Computed values

formula  space group  system  method  remark  heat of formation [eV/atom]
N3VZr2  Immm, #71  -  DFT (PBE)  doubtful: it includes the strain energy of another functional's geometry  -1.63
Cd5PbSe6  P-3m1  -  DFT (LDA)  -  -0.46
HfSe8SnZr2  I-4, #82  -  DFT (r2SCAN)  doubtful: it includes the strain energy of another functional's geometry  -1.07
Ge8SSe7  Pm  -  rev-vdW-DF2  -  -0.26
Pb3Se2SnTe2  Pm, #6  -  rev-vdW-DF2  -  -0.43
AlCNi3  Pm-3m, #221  -  DFT (PBE)  -  -0.20
AlBiInP  Pm, #6  -  PET-OMAD-S+D3(BJ) (machine-learned potential)  -  0.01
As2Bi2Nb3Ta  Cm, #8  -  PET-OMat-S (machine-learned potential)  -  -0.11
In2LaO6Sc  P-6m2, #187  -  DFT (PBEsol)  -  -2.30
PbHgSSe  R3m  -  DFT (PBEsol)  -  -0.31
CaCl8Li6  Fm-3m, #225  -  MACE-MPA-0 (machine-learned potential)  -  -2.01
Ni2PAs  Amm2  Amm2 order with 50% unlike pairs  MACE-MPA-0 (machine-learned potential)  -  -0.34